{"compound": "monolayer HfSSe on monolayer GaSe, Se-Hf-S from the bottom, in AbbA CaB stacking", "system": "sites labeled bottom to top, uppercase for anions and lowercase for cations, strained to the same lattice parameter", "method": "HSE06-D3(BJ) on r²SCAN+rVV10 geometries", "remark": "not checked against measurements; sensitive to the layer spacing, which this method didn't relax", "energy relative to AbbA BcA stacking [meV per unit cell]": 14.19}
{"compound": "bilayer of ZrSSe (S-Zr-Se from the bottom) on GaSe with its upper layer shifted 5/6 of the cell's long diagonal from AbbA AbC stacking", "system": "bottom-up site labels, anion sites upper case, layers lattice-matched by strain, AbbA BcA located at 1/3", "method": "r²SCAN+rVV10", "remark": "not checked against measurements", "energy relative to AbbA BcA stacking [meV per unit cell]": 46.57, "interlayer spacing between the facing atomic planes [Å]": 3.503, "electrostatic potential step (vacuum above minus below) [mV]": -160.9}
{"compound": "parallel bilayer of CdI2-type ZnBr2 on GaSe in AbbA AbC stacking", "system": "sites labeled bottom to top, uppercase for anions and lowercase for cations, strained to the same lattice parameter", "method": "optB86b-vdW", "remark": "not checked against measurements; sensitive to the choice of valence shells", "energy relative to AbbA BcA stacking [meV per unit cell]": 61.55, "interlayer spacing between the facing atomic planes [Å]": 3.825}
{"compound": "parallel bilayer of CdCl2 on GaSe midway between AbbA BcA and AbbA CaB stacking", "system": "sites labeled bottom to top, uppercase for anions and lowercase for cations, strained to the same lattice parameter", "method": "HSE06-D3(BJ) on r²SCAN+rVV10 geometries", "remark": "not checked against measurements; sensitive to the layer spacing, which this method didn't relax", "energy relative to AbbA BcA stacking [meV per unit cell]": 15.35}
{"compound": "a parallel bilayer of CdI2-type ZnCl2 on GaS in AbbA AbC stacking", "system": "sites lettered from the bottom, anions in capitals, strained to a common lattice", "method": "DFT-LDA", "remark": "not checked against measurements", "energy relative to AbbA BcA stacking [meV per unit cell]": 41.18, "interlayer spacing between the facing atomic planes [Å]": 3.636, "electrostatic potential step (vacuum above minus below) [mV]": 35.2}